First-principles data

[r2SCAN meta-GGA] magnesium zinc antimonide (Mg2ZnSb2) (P3m1): nearest neighbours (Zn–Sb) = 2.76 Å, nearest neighbours (Mg–Sb) = 2.78 Å